Simulation summary

With HSE06, we obtain for CaAs (No. 189) a calculated bandgap of 0.39 eV.
Calculations on MgCaAsI (No. 166) with r²SCAN+rVV10 yield a calculated bandgap of 2.21 eV.